| Formula | Symmetry | Case | Method | Remark | Result |
|---|---|---|---|---|---|
| InGa3Se2S2 | P3m1 | at 1.5 GPa | PBE+D3(BJ) | doubtful | mean clamped-ion dielectric constant 7.713; polarization-averaged long-wavelength refractive index 2.777 |
| YInGa2O6 (yttrium indium gallium oxide) | R3 | - | PBEsol | - | ρ_calc 6.301 g cm⁻³; average nearest-neighbor distance ⟨dNN⟩ 2.038 angstrom; lattice constant a 5.347 angstrom; lattice constant c 14.03 angstrom; average nearest-neighbor distance at the 6-coordinate Y site 2.264 angstrom |
| PbSbS2Br | C2/m | +2% axial strain in the [100] direction | HSE06@PBE | - | calculated energy band gap 2.0 eV |
| HfNF | P-1 | +1% biaxial strain in the (001) plane | PBE | - | total energy per atom referenced to zero strain 1.374 meV/atom; direction-averaged in-plane stress σip (positive for tension) 1.871 GPa |
| ordered Sn0.25Si0.75O2 | Cmmm | (001) biaxial strain, ε = +1% | PBE | - | lattice constant a 6.155 angstrom; b-axis lattice constant 6.353 angstrom; lattice constant c 5.673 angstrom; ρ_calc 4.955 g cm⁻³; average nearest-neighbor distance ⟨dNN⟩ 1.821 angstrom; distance from oxygen to the closest atom in its first coordination shell 1.774 angstrom |
| ZrHf2NbN4 (zirconium hafnium niobium nitride) | Cmmm | -1.2% axial strain in the [010] direction | PBEsol | - | distance from hafnium to the furthest atom in its first coordination sphere 2.243 angstrom; ⟨ε⊥⟩ 0.189 % |
| Sn2ZnO3 (tin zinc oxide) | Cmm2 | - | SevenNet-l3i5+D3(BJ) (machine-learned potential) | - | volume per atom 17 A^3/atom |
| ScNbH2 (scandium niobium hydride) | Pmmm | ε = +2.4% along [100], all other strain components zero | PBE | - | average nearest-neighbor distance ⟨dNN⟩ 1.964 angstrom; distance from niobium to the closest atom in its first coordination shell 1.942 angstrom; distance from niobium to the furthest atom in its first coordination sphere 1.942 angstrom |
| BaCaTi2O6 (barium calcium titanium oxide) | Imm2 | (001) biaxial strain, ε = -1% | PBEsol | - | lattice constant a 5.504 angstrom; b-axis lattice constant 7.724 angstrom; lattice constant c 5.690 angstrom; ρ_calc 5.068 g cm⁻³; average nearest-neighbor distance ⟨dNN⟩ 2.012 angstrom; distance from oxygen to the closest atom in its first coordination shell 1.857 angstrom |
| InGaAsP | Pmm2 | - | PBE | - | enthalpy of formation -0.3 eV/atom |
| BiVC2 (bismuth vanadium carbide) | P63mc | - | PBE | doubtful: the gap is so narrow that the bands may be inverted | hole effective mass (harmonic mean over directions) 0.442 mₑ |
| HfWO4 | P4/mmm | - | MACE-MPA-0 (machine-learned potential) | without LO-TO splitting | top zone-centre optical mode 600 cm⁻¹ |